We ran r²SCAN with HSE06 band edges on a La vacancy in rhombohedral YLa3O6 (R-3) and found that its unpaired electron number in the q = +1 state is 0.00, its unpaired electron number in the q = -2 state is 1 and its unpaired electron number in the q = -3 state is 0.00.

We ran r²SCAN+rVV10 with HSE06 band edges on Ta vacancy in Ta2PdS6 (C2/m) and found that its unpaired electron number in the q = +1 state is 0.00, its unpaired electron number in the q = 0 state is 1 and its unpaired electron number in the q = -1 state is 0.00.

When a P atom occupying a Se lattice site in monoclinic BaAsSe3 (P21/c) (on the 4e position, fractional coordinates 0.36, 0.5, 0.27) is calculated with r²SCAN+rVV10 with HSE06 band edges, the unpaired electron number in the q = +1 state is 0.00, the unpaired electron number in the q = 0 state is 1 and the unpaired electron number in the q = -1 state is 0.00.

When a Bi-on-Sr antisite in orthorhombic BiSrO2Br (Cmcm) is calculated with r²SCAN with HSE06 band edges (remark: further charges may be stable), the unpaired electron number in the q = +1 state is 0.00 and the unpaired electron number in the q = 0 state is 1.

We ran r²SCAN with HSE06 band edges on a C atom occupying a N lattice site in orthorhombic VCa3N3 (Cmcm) (at (x, y, z) = (0.19, 0.62, 0.25), Wyckoff 8g) and found that its unpaired electron number in the q = 0 state is 1 and its unpaired electron number in the q = -1 state is 0.00.

When a Cl atom occupying an O lattice site in orthorhombic ScY3O6 (Cmc21) (Wyckoff site 8b, x = 0.16, y = 0.01, z = 0.27) is calculated with r²SCAN with HSE06 band edges (remark: further charges may be stable), the unpaired electron number in the q = +1 state is 0.00 and the unpaired electron number in the q = 0 state is 1.

When a Te vacancy in orthorhombic BaP4Te2 (Pnma) (Wyckoff position 4c at (0.44, 0.25, 0.44)) is calculated with r²SCAN+rVV10 with HSE06 band edges, the unpaired electron number in the q = +1 state is 1, the unpaired electron number in the q = 0 state is 0.00 and the unpaired electron number in the q = -2 state is 0.00.

When an O vacancy in orthorhombic TiLa2O5 (Wyckoff position 4c at (0.26, 0.25, 0.38)) is calculated with r²SCAN with HSE06 band edges (remark: further charges may be stable), the unpaired electron number in the q = +2 state is 0.00, the unpaired electron number in the q = +1 state is 1 and the unpaired electron number in the q = 0 state is 0.00.

When a H vacancy in cubic PtLi2H6 (Fm-3m) is calculated with r²SCAN with HSE06 band edges, the unpaired electron number in the q = +1 state is 0.00, the unpaired electron number in the q = 0 state is 1 and the unpaired electron number in the q = -1 state is 0.00.

When a Li atom occupying a Zn lattice site in trigonal ordered Cd0.2Zn0.8S (P3m1) (1b position, fractional coordinates 1/3, 2/3, 0.1) is calculated with r²SCAN with HSE06 band edges (remark: further charges may be stable), the unpaired electron number in the q = 0 state is 1 and the unpaired electron number in the q = -1 state is 0.00.

When O on As's site in B2AsP (P-4m2) is calculated with r²SCAN with HSE06 band edges, the unpaired electron number in the q = +1 state is 0.00, the unpaired electron number in the q = 0 state is 1 and the unpaired electron number in the q = -1 state is 0.00.

We ran r²SCAN+rVV10 with HSE06 band edges on a Mg atom occupying an In lattice site in monoclinic InAsSe3 (C2/m) (remark: further charges may be stable) and found that its unpaired electron number in the q = 0 state is 1 and its unpaired electron number in the q = -1 state is 0.00.